Compound	System	Method	Remark	Stable charge with the Fermi level at the VBM of amorphous In3GaZn2O8 [e]	Stable charge with the Fermi level at the CBM of amorphous In3GaZn2O8 [e]
F_i near the a-HfO2/a-In3GaZn2O8 interface	0.6 Å into the amorphous HfO2 from interface 2, bonded to 1 Hf at charge +1, bonded to 2 Hf at charge -1	HISS	one site in one model; shallow levels aren't counted; includes a wider rearrangement of the stack	1	-1